Simulation summary

At the PBEsol level, the (11-20) surface of Mg2SSe (space group R-3m) (5.6 Å film) shows a mean distance to the nearest neighbour of 2.580 Å, a distance between the film's outermost nuclei of 3.954 Å and a shortest distance between two atoms of 2.489 Å.